Simulation summary

Q: What does r2SCAN+rVV10 give for the etch step (*O)SiF3 + CF2(g) → SiF3-CF2-*O (CF2 inserting into the Si-O back bond; once the site has reacted with 2 HF) on α-cristobalite SiO2(101) surface with a coverage of 4.9 F/nm² (1.63 nm² cell) (remark: this method missed its lab check on barriers)?
A: The activation barrier (from the adsorbed state) is 0.80 eV, the transition-state energy (relative to the separated reactants) is 0.29 eV and the reverse barrier is 1.30 eV.

Q: What does HSE06-D3(BJ)//r2SCAN+rVV10 give for the reaction Br* + H* → HBr(g) (recombinative desorption) at two bonded surface atoms (Si-Br and Si-H) on Si(110) with H termination away from the reaction site (1.25 nm² cell) (remark: r2SCAN+rVV10 missed its lab check on barriers; the saddle may be that of another motion)?
A: The activation barrier is 2.83 eV, the reverse barrier (from the adsorbed products) is 0.06 eV and the overall barrier (largest rise from any state to a later one, desorption included) is 3.17 eV.